r²SCAN+D3(BJ) predicts that monoclinic TaHf2SSe5 (space group Cm) has a mean distance from the Ta site to its 6 nearest neighbours of 2.584 Å.

rev-vdW-DF2 predicts that monoclinic Hf2TaSe6 (space group C2/m) has a mean distance from the Ta site to its 6 nearest neighbours of 2.618 Å.

r²SCAN gives monoclinic Mg2TaO3 (space group C2/m) a mean distance from the Ta site to its 6 nearest neighbours of 2.248 Å.

r²SCAN predicts that Ca2Ta2O7 (space group P21) has a mean distance from the Ta site to its 6 nearest neighbours of 2.000 Å.

r²SCAN gives monoclinic TaCr2MnO8 (space group Cm) a mean distance from the Ta site to its 6 nearest neighbours of 1.979 Å.

r²SCAN gives hexagonal CsTaCl3 (space group P63/mmc) a mean distance from the Ta site to its 6 nearest neighbours of 2.582 Å.

r²SCAN+D3(BJ) predicts that monoclinic TaMo3SSe7 (space group Pm) has a mean distance from the Ta site to its 6 nearest neighbours of 2.559 Å.

r²SCAN predicts that monoclinic NbTaW4CN5 (space group Pm) has a mean distance from the Ta site to its 6 nearest neighbours of 2.201 Å.

r²SCAN+D3(BJ) predicts that monoclinic TaMo3Se6Te2 (space group Cm) has a mean distance from the Ta site to its 6 nearest neighbours of 2.660 Å.